{"compound": "aqueous-phase conversion of [MoOF4(OH)]⁻ to [MoO2F4]²⁻ with release of H⁺", "method": "LC-ωPBE-D3(BJ)/SMD//B3LYP-D4 with no outer waters and a literature proton hydration energy", "remark": "the same calculation in ωB97M-V/SMD missed its lab check; the method's mean absolute error on like measurements is 4.1 log units", "acid dissociation constant (pKa) at 25 °C": 0.1}
{"compound": "aqueous-phase reaction Sb(OH)3 + H2O → Sb(OH)4⁻ + H⁺", "method": "ωB97M-V/SMD//B3LYP-D4 with 12 explicit outer waters plus a DLPNO-CCSD(T) correction found without them", "remark": "the same calculation in ωB97M-V/SMD missed its lab check; the method's mean absolute error on like measurements is 1.9 log units", "acid dissociation constant (pKa) at 25 °C": 14.1}
{"compound": "loss of H⁺ from the neutral complex [Ir(OH)3(H2O)3] to give [Ir(OH)4(H2O)2]⁻ in water", "method": "ωB97M-V/SMD//B3LYP-D4 with 12 explicit outer waters", "remark": "this method missed its lab check; the method's mean absolute error on like measurements is 1.6 log units", "acid dissociation constant (pKa) at 25 °C": 9.9, "standard free energy of reaction (ΔG°_r, 25 °C) [kJ mol⁻¹]": 56.5}
{"compound": "aqueous-phase conversion of [TeOF(OH)4]⁻ to [TeO2F(OH)3]²⁻ with release of H⁺", "method": "ωB97M-V/SMD//B3LYP-D4 with no outer waters and a literature proton hydration energy", "remark": "this method missed its lab check; the method's mean absolute error on like measurements is 4.1 log units", "acid dissociation constant (pKa) at 25 °C": 13.1, "standard free energy of reaction (ΔG°_r, 25 °C) [kJ mol⁻¹]": 74.6}
{"compound": "protolysis of C4H6NO4⁻ in water (C4H6NO4⁻ ⇌ C4H5NO4²⁻ + H⁺)", "system": "ligand, in any protonation state: iminodiacetate", "method": "r2SCAN-D4/SMD//B3LYP-D4 with no outer waters and a literature proton hydration energy", "remark": "the same calculation in ωB97M-V/SMD missed its lab check; the method's mean absolute error on like measurements is 3.4 log units", "acid dissociation constant (pKa) at 25 °C": 12.8}
{"compound": "reaction C2H5N4⁺(aq) ⇌ C2H4N4(aq) + H⁺(aq)", "system": "ligand, in any protonation state: 3-amino-1,2,4-triazole", "method": "LC-ωPBE-D3(BJ)/SMD//B3LYP-D4 with no outer waters and a literature proton hydration energy", "remark": "the same calculation in ωB97M-V/SMD missed its lab check; the method's mean absolute error on like measurements is 3.8 log units", "acid dissociation constant (pKa) at 25 °C": 6.2}
{"compound": "loss of H⁺ from the neutral complex [Zr(C2H4NO2)(OH)3(H2O)] to give [Zr(C2H4NO2)(OH)4]⁻ in water", "system": "ligand, in any protonation state: glycinate", "method": "LC-ωPBE-D3(BJ)/SMD//B3LYP-D4 with no outer waters and a literature proton hydration energy", "remark": "the same calculation in ωB97M-V/SMD missed its lab check; the method's mean absolute error on like measurements is 4.1 log units", "acid dissociation constant (pKa) at 25 °C": 9.7}
{"compound": "[Ru(C4H5O6)(H2O)4]²⁺(aq) ⇌ [Ru(C4H4O6)(H2O)4]⁺(aq) + H⁺(aq)", "system": "ligand, in any protonation state: L-tartrate", "method": "r2SCAN-D4/SMD//B3LYP-D4 with 12 explicit outer waters", "remark": "the same calculation in ωB97M-V/SMD missed its lab check; the method's mean absolute error on like measurements is 2.6 log units", "acid dissociation constant (pKa) at 25 °C": -2.7}
{"compound": "the aqueous equilibrium [Ni(C6H5N3)(H2O)5]²⁺ ⇌ [Ni(C6H4N3)(H2O)5]⁺ + H⁺", "system": "ligand, in any protonation state: benzotriazole", "method": "ωB97M-V/SMD//B3LYP-D4 with 12 explicit outer waters", "remark": "this method missed its lab check; the method's mean absolute error on like measurements is 1.6 log units", "acid dissociation constant (pKa) at 25 °C": 3.1, "standard free energy of reaction (ΔG°_r, 25 °C) [kJ mol⁻¹]": 17.5}
{"compound": "reaction [Bi(H2O2)(OH)(H2O)4]²⁺ ⇌ [Bi(HO2)(OH)(H2O)3]⁺ + H2O + H⁺ in aqueous solution", "system": "ligand, in any protonation state: peroxide", "method": "DLPNO-CCSD(T)/CBS//B3LYP-D4 plus ωB97M-V/SMD solvation with no outer waters and a literature proton hydration energy", "remark": "the same calculation in ωB97M-V/SMD missed its lab check; the method's mean absolute error on like measurements is 4.4 log units", "acid dissociation constant (pKa) at 25 °C": -3.6}
{"compound": "acid dissociation [InF3(H2O)4] ⇌ [InF3(OH)(H2O)2]⁻ + H2O + H⁺ in aqueous solution", "method": "ωB97M-V/SMD//B3LYP-D4 with no outer waters and a literature proton hydration energy", "remark": "this method missed its lab check; the method's mean absolute error on like measurements is 4.1 log units", "acid dissociation constant (pKa) at 25 °C": 2.9, "standard free energy of reaction (ΔG°_r, 25 °C) [kJ mol⁻¹]": 16.4}
{"compound": "aqueous-phase reaction C7H6O3 = C7H5O3⁻ + H⁺", "system": "ligand, in any protonation state: salicylate", "method": "ωB97M-V/SMD//B3LYP-D4 with 12 explicit outer waters", "remark": "the method's mean absolute error on like measurements is 1.1 log units", "acid dissociation constant (pKa) at 25 °C": 2.7, "standard free energy of reaction (ΔG°_r, 25 °C) [kJ mol⁻¹]": 15.6}
{"compound": "the aqueous equilibrium [Ni(C2H5O7P2)(H2O)4]⁻ ⇌ [Ni(C2H4O7P2)(H2O)4]²⁻ + H⁺", "system": "ligand, in any protonation state: 1-hydroxyethane-1,1-diphosphonate", "method": "r2SCAN-D4/SMD//B3LYP-D4 with no outer waters and a literature proton hydration energy", "remark": "the same calculation in ωB97M-V/SMD missed its lab check; the method's mean absolute error on like measurements is 4.0 log units", "acid dissociation constant (pKa) at 25 °C": 9.6}
{"compound": "the aqueous equilibrium [In(C2H4NO2)(H2O)4]²⁺ ⇌ [In(C2H4NO2)(OH)(H2O)3]⁺ + H⁺", "system": "ligand, in any protonation state: glycinate", "method": "PBE0-D3(BJ)/SMD//B3LYP-D4 with no outer waters and a literature proton hydration energy", "remark": "the same calculation in ωB97M-V/SMD missed its lab check; the method's mean absolute error on like measurements is 4.1 log units", "acid dissociation constant (pKa) at 25 °C": 2.5}
{"compound": "aqueous equilibrium [Bi(NH3)(H2O)7]³⁺ ⇌ [Bi(NH3)(OH)(H2O)4]²⁺ + 2 H2O + H⁺", "method": "r2SCAN-D4/SMD//B3LYP-D4 with 12 explicit outer waters", "remark": "the same calculation in ωB97M-V/SMD missed its lab check; the method's mean absolute error on like measurements is 2.6 log units", "acid dissociation constant (pKa) at 25 °C": 2.6}
{"compound": "acid–base equilibrium [In(NH3)(H2O)5]³⁺ ⇌ H⁺ + [In(NH3)(OH)(H2O)4]²⁺ in aqueous medium", "method": "ωB97M-V/C-PCM//B3LYP-D4 with no outer waters and a literature proton hydration energy", "remark": "the same calculation in ωB97M-V/SMD missed its lab check", "acid dissociation constant (pKa) at 25 °C": -6.2}
{"compound": "the aqueous equilibrium [TaOCl(OH)3(H2O)]⁻ ⇌ [TaOCl(OH)4]²⁻ + H⁺", "method": "DLPNO-CCSD(T)/CBS//B3LYP-D4 plus ωB97M-V/SMD solvation with no outer waters and a literature proton hydration energy", "remark": "the same calculation in ωB97M-V/SMD missed its lab check; the method's mean absolute error on like measurements is 4.4 log units", "acid dissociation constant (pKa) at 25 °C": 9.3}
{"compound": "[Mg(NH3)(H2O)5]²⁺(aq) ⇌ [Mg(NH3)(OH)(H2O)4]⁺(aq) + H⁺(aq)", "method": "r2SCAN-D4/SMD//B3LYP-D4 with no outer waters and a literature proton hydration energy", "remark": "the same calculation in ωB97M-V/SMD missed its lab check; the method's mean absolute error on like measurements is 4.0 log units", "acid dissociation constant (pKa) at 25 °C": 12.1}
{"compound": "[AuCl(H2O)3]²⁺(aq) ⇌ [AuCl(OH)(H2O)2]⁺(aq) + H⁺(aq)", "method": "PBE0-D3(BJ)/SMD//B3LYP-D4 with no outer waters and a literature proton hydration energy", "remark": "the same calculation in ωB97M-V/SMD missed its lab check; the method's mean absolute error on like measurements is 4.1 log units", "acid dissociation constant (pKa) at 25 °C": -14.2}
{"compound": "acid dissociation [CoCl2(H2O)4] ⇌ [CoCl2(OH)(H2O)2]⁻ + H2O + H⁺ in aqueous solution", "method": "PBE0-D3(BJ)/SMD//B3LYP-D4 with 12 explicit outer waters", "remark": "the same calculation in ωB97M-V/SMD missed its lab check; the method's mean absolute error on like measurements is 2.2 log units", "acid dissociation constant (pKa) at 25 °C": 6.5}
{"compound": "the aqueous equilibrium [CdCl2(H2O)4] ⇌ [CdCl2(OH)(H2O)2]⁻ + H2O + H⁺", "method": "DLPNO-CCSD(T)/CBS//B3LYP-D4 plus ωB97M-V/SMD solvation with no outer waters and a literature proton hydration energy", "remark": "the same calculation in ωB97M-V/SMD missed its lab check; the method's mean absolute error on like measurements is 4.4 log units", "acid dissociation constant (pKa) at 25 °C": 11.0}
{"compound": "reaction [ScCl(H2O)7]²⁺ ⇌ [ScCl(OH)(H2O)4]⁺ + 2 H2O + H⁺ in aqueous solution", "method": "ωB97M-V/C-PCM//B3LYP-D4 with no outer waters and a literature proton hydration energy", "remark": "the same calculation in ωB97M-V/SMD missed its lab check", "acid dissociation constant (pKa) at 25 °C": -6.4}
{"compound": "aqueous equilibrium [SiF(OH)4]⁻ ⇌ [SiO2F(OH)]²⁻ + H2O + H⁺", "method": "PBE0-D3(BJ)/SMD//B3LYP-D4 with 12 explicit outer waters", "remark": "the same calculation in ωB97M-V/SMD missed its lab check; the method's mean absolute error on like measurements is 2.2 log units", "acid dissociation constant (pKa) at 25 °C": 6.6}
{"compound": "aqueous-phase conversion of [Pt(OH)3(H2O)]⁻ to [Pt(OH)4]²⁻ with release of H⁺", "method": "DLPNO-CCSD(T)/CBS//B3LYP-D4 plus ωB97M-V/SMD solvation with no outer waters and a literature proton hydration energy", "remark": "the same calculation in ωB97M-V/SMD missed its lab check; the method's mean absolute error on like measurements is 4.4 log units", "acid dissociation constant (pKa) at 25 °C": 13.0}
{"compound": "the aqueous equilibrium [Ni(NO3)(H2O)5]⁺ ⇌ [Ni(NO3)(OH)(H2O)4] + H⁺", "system": "ligand, in any protonation state: nitrate", "method": "LC-ωPBE-D3(BJ)/SMD//B3LYP-D4 with no outer waters and a literature proton hydration energy", "remark": "the same calculation in ωB97M-V/SMD missed its lab check; the method's mean absolute error on like measurements is 4.1 log units", "acid dissociation constant (pKa) at 25 °C": 13.7}
{"compound": "acid–base equilibrium [Au(H2O)4]³⁺ ⇌ H⁺ + [Au(OH)(H2O)3]²⁺ in aqueous medium", "method": "ωB97M-V/SMD//B3LYP-D4 with 12 explicit outer waters plus a DLPNO-CCSD(T) correction found without them", "remark": "the same calculation in ωB97M-V/SMD missed its lab check; the method's mean absolute error on like measurements is 1.9 log units", "acid dissociation constant (pKa) at 25 °C": -5.1}
{"compound": "reaction [Cd(OH)(H2O)5]⁺(aq) ⇌ [Cd(OH)2(H2O)4](aq) + H⁺(aq)", "method": "ωB97M-V/SMD//B3LYP-D4 with 12 explicit outer waters", "remark": "this method missed its lab check; the method's mean absolute error on like measurements is 1.6 log units", "acid dissociation constant (pKa) at 25 °C": 10.0, "standard free energy of reaction (ΔG°_r, 25 °C) [kJ mol⁻¹]": 57.0}
{"compound": "the aqueous equilibrium C3H7NO2 ⇌ C3H6NO2⁻ + H⁺", "system": "ligand, in any protonation state: L-alaninate", "method": "ωB97M-V/SMD//B3LYP-D4 with 12 explicit outer waters", "remark": "the method's mean absolute error on like measurements is 1.1 log units", "acid dissociation constant (pKa) at 25 °C": 9.4, "standard free energy of reaction (ΔG°_r, 25 °C) [kJ mol⁻¹]": 53.7}
{"compound": "reaction [TiO(C2H2O4)(H2O)4]²⁺ ⇌ [Ti(C2O4)(OH)(H2O)3]⁺ + H2O + H⁺ in aqueous solution", "system": "ligand, in any protonation state: oxalate", "method": "PBE0-D3(BJ)/SMD//B3LYP-D4 with 12 explicit outer waters", "remark": "the same calculation in ωB97M-V/SMD missed its lab check; the method's mean absolute error on like measurements is 2.2 log units; a structure keeps a stray imaginary mode", "acid dissociation constant (pKa) at 25 °C": -6.7}
{"compound": "aqueous deprotonation with ligand loss [ZnF(H2O)5]⁺ → [ZnF(OH)(H2O)3] + H2O + H⁺", "method": "PBE0-D3(BJ)/SMD//B3LYP-D4 with 12 explicit outer waters", "remark": "the same calculation in ωB97M-V/SMD missed its lab check; the method's mean absolute error on like measurements is 2.2 log units", "acid dissociation constant (pKa) at 25 °C": 7.2}
{"compound": "aqueous-phase reaction Ge(H3SiO4)(OH)3 + H2O → Ge(H3SiO4)(OH)4⁻ + H⁺", "system": "ligand, in any protonation state: silicate", "method": "DLPNO-CCSD(T)/CBS//B3LYP-D4 plus ωB97M-V/SMD solvation with no outer waters and a literature proton hydration energy", "remark": "the same calculation in ωB97M-V/SMD missed its lab check; the method's mean absolute error on like measurements is 4.4 log units", "acid dissociation constant (pKa) at 25 °C": 11.1}
{"compound": "loss of H⁺ from the neutral complex [NbO(C6H5O2)(OH)2(H2O)] to give [NbO(C6H4O2)(OH)2(H2O)]⁻ in water", "system": "ligand, in any protonation state: catecholate", "method": "PBE0-D3(BJ)/SMD//B3LYP-D4 with 12 explicit outer waters", "remark": "the same calculation in ωB97M-V/SMD missed its lab check; the method's mean absolute error on like measurements is 2.2 log units", "acid dissociation constant (pKa) at 25 °C": 1.8}